DFT results

Formula  Space group  Theory  Result  experimental value
potassium gallium telluride (KGaTe₂)  #122  r²SCAN  mass per unit volume 4.154 g cm⁻³; mean nearest-neighbour (NN) spacing 2.848 angstrom; unit-cell edge length a 7.878 angstrom; lattice parameter c 9.379 angstrom; mean K-site bond distance (CN = 4) 3.503 angstrom  -
MgCdHg₄S₂Se₄  #1  GGA-PBEsol  mass per unit volume 6.751 g cm⁻³; mean nearest-neighbour (NN) spacing 2.543 angstrom; unit-cell edge length a 7.346 angstrom; lattice parameter b 7.349 angstrom; lattice parameter c 7.349 angstrom; mean Hg-site bond distance (CN = 4) 2.614 angstrom  -
Pb₂AgCuS₂F₂  #115  HSE  mass per unit volume 7.822 g cm⁻³; mean nearest-neighbour (NN) spacing 2.549 angstrom; unit-cell edge length a 4.013 angstrom; lattice parameter c 9.069 angstrom; mean Pb-site bond distance (CN = 4) 2.530 angstrom  -
tin tantalum oxide (Sn₂Ta₂O₇)  #12  r²SCAN  mass per unit volume 7.680 g cm⁻³; mean nearest-neighbour (NN) spacing 1.951 angstrom; unit-cell edge length a 8.145 angstrom; lattice parameter b 6.888 angstrom; lattice parameter c 5.491 angstrom; cell angle beta (conventional cell) 93.04 °  Sn2Ta2O7 (sukulaite, Fd-3m): density 8.33 g/cm³ (synthetic)